Computed values

According to r2SCAN meta-GGA, ZrNiAs [Pnma] has a density of 8.13 g/cm³, an energy above competing phases of 2 meV/atom, a cohesive energy of 5.36 eV/atom and a states at Fermi level of 0.45 per eV per atom.

According to r2SCAN+rVV10, InSe [P-3m1] has a density of 5.47 g/cm³, an energy above competing phases of -37 meV/atom and a cohesive energy of 3.32 eV/atom. In the lab, InSe (phase not stated) shows a density of 5560 kg/m³.

At the r2SCAN meta-GGA level, ScTi36Si17N18 [P-6m2] shows a density of 4.67 g/cm³, a cohesive energy of 6.00 eV/atom and a states at Fermi level of 0.35 per eV per atom.

At the r2SCAN meta-GGA level, Ta7C6 [I4/mmm] shows a density of 14.52 g/cm³, an energy above competing phases of 74 meV/atom, a cohesive energy of 8.44 eV/atom and a states at Fermi level of 0.36 per eV per atom.

At the r2SCAN+U level, MoV3Zn4Mg24O32 [No. 123] shows a density of 4.36 g/cm³ and an energy above competing phases of 83 meV/atom.

According to r2SCAN meta-GGA, TiZr4HfMg2N8 [No. 139] has a density of 6.90 g/cm³, an energy above competing phases of 29 meV/atom, a cohesive energy of 6.51 eV/atom and a states at Fermi level of 0.18 per eV per atom.

According to r2SCAN+rVV10, RuPdZnIn [F-43m] has a density of 10.69 g/cm³, a cohesive energy of 4.14 eV/atom and a states at Fermi level of 0.382 per eV per atom.

At the r2SCAN meta-GGA level, strontium pyroantimonate [No. 227] shows a density of 5.93 g/cm³, an energy above competing phases of 82 meV/atom, a cohesive energy of 4.85 eV/atom and a states at Fermi level of 0.11 per eV per atom.

According to r2SCAN meta-GGA, Pt5Co24 [No. 217] has a density of 11.76 g/cm³, an energy above competing phases of 43 meV/atom, a cohesive energy of 4.93 eV/atom and a states at Fermi level of 0.87 per eV per atom.

According to r2SCAN+rVV10, ZnCaF4 [No. 88] has a density of 4.03 g/cm³ and a cohesive energy of 4.68 eV/atom.

According to r2SCAN+rVV10, In19Se18 [No. 164] has a density of 5.11 g/cm³, a cohesive energy of 3.25 eV/atom and a states at Fermi level of 0.161 per eV per atom.

According to r2SCAN meta-GGA, NbTh2AcO8 [No. 121] has a density of 8.31 g/cm³, an energy above competing phases of 96 meV/atom and a cohesive energy of 7.43 eV/atom.

At the r2SCAN+rVV10 level, GaMg2SbN4 [No. 7] shows a density of 4.80 g/cm³, an energy above competing phases of 7 meV/atom and a cohesive energy of 4.21 eV/atom.

According to r2SCAN meta-GGA, Zr11N15 [No. 12] has a density of 5.66 g/cm³, an energy above competing phases of 81 meV/atom, a cohesive energy of 6.87 eV/atom and a states at Fermi level of 0.27 per eV per atom.

At the r2SCAN meta-GGA level, GaAu2Ge3As [No. 42] shows a density of 8.37 g/cm³, an energy above competing phases of 88 meV/atom, a cohesive energy of 3.50 eV/atom and a states at Fermi level of 0.19 per eV per atom.

According to GGA-PBEsol, CdTi2N [No. 164] has a density of 6.60 g/cm³, an energy above competing phases of 23 meV/atom and a states at Fermi level of 0.79 per eV per atom.

According to r2SCAN meta-GGA, Sc5SrAs5S [No. 123] has a density of 4.58 g/cm³, an energy above competing phases of 81 meV/atom, a cohesive energy of 4.93 eV/atom and a states at Fermi level of 0.08 per eV per atom.

According to r2SCAN meta-GGA, OsV4 [No. 84] has a density of 9.73 g/cm³, an energy above competing phases of 65 meV/atom, a cohesive energy of 5.66 eV/atom and a states at Fermi level of 0.91 per eV per atom.

According to r2SCAN meta-GGA, TiLaN2 [No. 59] has a density of 6.37 g/cm³, a cohesive energy of 6.26 eV/atom and a states at Fermi level of 0.386 per eV per atom.

At the r2SCAN+rVV10 level, Ba2Ge5N8 [No. 31] shows a density of 5.79 g/cm³, an energy above competing phases of -30 meV/atom and a cohesive energy of 4.78 eV/atom.

According to r2SCAN meta-GGA, Lu4CaNaRbO8 [No. 11] has a density of 6.85 g/cm³, an energy above competing phases of 26 meV/atom and a cohesive energy of 6.22 eV/atom.

At the GGA-PBEsol level, HfN [P63/mmc] shows a density of 13.76 g/cm³, an energy above competing phases of 137 meV/atom and a states at Fermi level of 0.17 per eV per atom. Experimentally, HfN (Fm-3m) has a density of 14 g/cm³ (theoretical density).

At the r2SCAN meta-GGA level, AgLaPoO [No. 129] shows a density of 8.33 g/cm³, an energy above competing phases of 25 meV/atom and a cohesive energy of 4.93 eV/atom.

At the r2SCAN+rVV10 level, Sc6In5S11 [P-3m1] shows a density of 4.16 g/cm³, an energy above competing phases of 59 meV/atom, a cohesive energy of 4.87 eV/atom and a states at Fermi level of 0.13 per eV per atom.